We ran r²SCAN+rVV10 on the reaction In(CH3)2* → InCH3* + CH3* (decomposition of an adsorbed fragment; the group's CH3 moves to a surface Al atom that is three or more bonds from its site, and its In atom bonds to a surface As atom that is two bonds from its site) at two bonded surface atoms (Al-CH3 and As-In(CH3)2) on AlAs (110) surface, otherwise clean (A = 1.36 nm² per surface cell) and found that its length of the new C-Al bond in the product is 1.97 Å and its length of the new In-As bond in the product is 2.71 Å.